## Hf3Zr2Se10, sheet
DFT-PBEsol results
electron affinity: 5.1 eV

## HfS2Br2 [C2/m], sheet, 2 layers
rev-vdW-DF2 results
electron affinity: 4.5 eV

## Ag2Se [No. 62], (010) surface plane, 9.6 Å thick
HLE16 results
electron affinity: 5.3 eV

## Sc2InAlN4 [P4mm], (110) surface, 11.1 Å film
DFT-PBEsol results
electron affinity: 3.2 eV